Computed values

monoclinic GaInO4Zn (P2/m, No. 10), Re-for-Ga substitution (Re_Ga), Ga and Zn ordered in rows, charge +2, spin 1, about Cs symmetry, nucleus: Re with 5 O at 1.81 to 2.10 Å, part of the defect and with the most spin
functional: DD-PBE0 on HSE06 geometries
remark: transition-metal guests' couplings missed their lab check; the orbital term is left out, and may be large
anisotropic ¹⁸⁷Re hyperfine constant b (A∥ = a + 2b): 117 MHz